| Formula | Symmetry | System | Method | Remark | Result |
|---|---|---|---|---|---|
| WNb2Ta3C6 | P3m1, #156 | - | PET-OMat-S (machine-learned potential) | - | modulus of rigidity (Hill average) 171.8 GPa; aggregate Young's modulus Y (VRH) 436.4 GPa; elastic modulus C11 533.0 GPa; elastic modulus C12 191.7 GPa; elastic modulus C13 226.9 GPa; elastic modulus C33 494.6 GPa |
| strontium hexafluorogermanate | R-3m, #166 | - | PET-MAD-S 1.6 (machine-learned potential) | - | lowest zone-center optical phonon frequency (negative if imaginary) -63.24 1/cm |
| ordered Zr0.5Ti0.5O2 | P2_1, #4 | +2.25% [010]/[001] shear strain | PET-OMAD-S (machine-learned potential) | - | E_strain 1.278 meV per atom; shear stress 1.824 GPa |
| SrGeF | R-3m, #166 | +2.25% [1-100]/[11-20] shear strain | DFT (PBEsol) | - | orientationally averaged effective hole mass (harmonic average) 0.915 mₑ; E_strain 0.962 meV per atom; shear stress 0.799 GPa |
| niobium monosulfide | I4_1md, #109 | - | RPA@r²SCAN | - | energy per atom referenced to the NiAs-type structure 23.35 meV per atom |
| PuNa3O4 | Fmmm, #69 | biaxially strained by +2.4% in the (001) plane | HSE06 hybrid DFT | - | net magnetic moment μ 0.38 μ_B/atom |
| CBr2Se4 | Pna21 | +1.5% uniaxial strain along [010], other dimensions held | DSH | - | calculated direct gap Eg,dir 3.172 eV |
| TiZrThO6 | Cm, #8 | uniaxial strain ε = -1.6% along [100] | HSE06 hybrid DFT | doubtful | orientationally averaged effective hole mass (harmonic average) 1.578 mₑ |
| beryllium telluride | F-43m, #216 | biaxially strained by -0.8% in the (111) plane | CHGNet 0.3.0+D3(BJ) (machine-learned potential) | - | E_strain 1.418 meV per atom; average in-plane normal stress (+ tensile, − compressive) -1.160 GPa |
| Al4CuNi2 | R-3m, #166 | - | r2SCAN meta-GGA | - | lattice parameter along the a axis 3.819 Å; c-axis length 24.64 Å; density 4.624 g/cm^3; average nearest-neighbor distance ⟨dNN⟩ 2.406 Å |
| NiPtCo2 | Amm2, #38 | - | SOGGA | doubtful: the average over energy may be far from the value at the Fermi level itself, and can even change the other way | density of states N(E) averaged over approximately EF ± 0.2 eV 1.007 states/eV per atom; spin polarisation in the vicinity of the Fermi level -66.90 % |
| MgNi2O5 | Cmcm | spins alternating (110) planes | vdW-DF | - | net magnetic moment μ 0.00 μ_B/atom |
| Na3Ba3As2Bi | P-62m, #189 | under 3 GPa | HSE06 hybrid DFT | - | electron effective mass 0.26 mₑ |
| Sn2AuSb3 | Cc, #9 | - | PET-OMat-S (machine-learned potential) | - | mean atomic volume 35.2 Å3/atom |
| GeCl3F3Si | C2/m | - | HSE06+D3 | - | mean atomic volume 25.1 Å3/atom |
| CsNaMnH6 | F-43m | - | MACE-MPA-0 (machine-learned potential) | - | lowest zone-center optical phonon frequency (negative if imaginary) -347.0 1/cm |